First-principles data

Task: estimate the PBEsol result for CuAuAl2Se4 (I-4).
Answer: CBM effective mass 0.08 mₑ

Q: What does r2SCAN+rVV10 give for neutral interstitial Cl (Cl_{i}) in Tl2MnCl2Br4 (I4/mmm) (36-atom cell) (remark: doubtful)?
A: The total spin moment per cell is 13 Bohr magnetons.

Q: What does TASK give for Ru2Co7Cu7 (P3m1)?
A: The D(E) averaged from about 0.4 eV below to about 0.4 eV above EF is 0.645 states/eV per atom, the spin polarisation near the Fermi level is -42.82 % and the max. atomic spin moment ms is 1.987 Bohr magnetons.

Q: What does HSE06 give for the (100) surface of CdZn2SSe2 (I-4m2) (4.0 Å film)?
A: The mean nearest-neighbor separation is 2.361 Å, the film thickness (nucleus to nucleus) is 3.561 Å and the closest atom–atom distance is 2.249 Å.